Computed values

Within r2SCAN+SOC, In_{Sb}⁰ in monoclinic As3B2In2Sb [Cm] (48-atom simulation cell) is found to have a DOS within ~0.4 eV of E_F of 0.128 states/eV per atom. Within HSE06, rhombohedral BiO6SbSr2 [R3] is found to have a volume of 15.6 Å^3/atom. Within r²SCAN, Ni_{Cu} in monoclinic Cu2In2Sb [C2/m] (1 in every 12 substituted) is found to have a DOS within ~0.4 eV of E_F of 0.367 states/eV per atom. Within HSE06, triclinic CdHgSSe2Zn [P1] is found to have a compression modulus of 57 GPa. Ti_{Pt}⁰ in tetragonal IrPt2Ti [P4/mmm] (32-site supercell, all Δμ = 0 relative to the elemental phases) was studied in r²SCAN, where its formation energy equals -0.49 eV. Within HISS, Va_{N}⁰ (site 3 of 6) in trigonal N6NbTi4Zr [P3m1] (48-atom simulation cell) (remark: doubtful: the cells may differ in a second way, such as a distortion that only some of them made, so their differences needn't come from the stated change) is found to have a DOS within ~0.4 eV of E_F of 0.307 states/eV per atom. The (0001) surface of Cu3Zn [P63/mmc] (8.4 Å film) was studied in r²SCAN, where its WF equals 4.87 eV. The (110) surface of monoclinic Br2Cs2I4Nb [C2/m] (20.4 Å thick) was studied in PET-OMat-S (machine-learned potential), where its surface energy per unit area equals 0.05 J/m². orthorhombic IrMo2Nb [Ama2] was studied in SCAN+rVV10, where its DOS within ~0.4 eV of E_F equals 0.938 states/eV per atom. Within r²SCAN, the (001) surface of orthorhombic GaRh6Sc5 [Immm] (13.3 Å thick) is found to have a ⟨d_NN⟩ of 2.658 Å, a film thickness (nucleus to nucleus) of 11.44 Å and a shortest interatomic distance d_min of 2.574 Å. As_{C} (site 2 of 2) in monoclinic C3N6Y2 [C2/m] (1 in every 9 substituted) was studied in BLYP, where its total spin moment per cell equals 1 μ_B and its maximum local spin moment equals 0.337 μ_B. Within HSE06, Bi_{Hf} in B1 CHf (1 in every 16 substituted) is found to have a DOS within ~0.4 eV of E_F of 0.159 states/eV per atom. As substituting for Sb (5-fold site) in CuTi2Sb3 [P-4m2] (1 in 12) was studied in HSE06, where its energy of substitution equals -0.31 eV. Within MACE-MPA-0 (machine-learned potential), Li_{Cd} in monoclinic CdNaTe2Tl [C2/m] (1 in every 6 substituted) is found to have an energy of substitution of -0.55 eV. Li_{Si} in orthorhombic CuO3Si [Pmma] (doped with 12.5% lithium) was studied in PBEsol+SOC (remark: not the ground state; doubtful: the moment doesn't fit the electron count, so bands are partly filled on this k-mesh), where its total spin moment per cell equals 6.285 μ_B, its maximum local spin moment equals 0.618 μ_B and its maximum magnitude of the site-projected orbital moment equals 0.066 μ_B. tetragonal Fe5NiPd2Pt2 [P4mm] was studied in EAM (force field), where its compression modulus equals 180 GPa.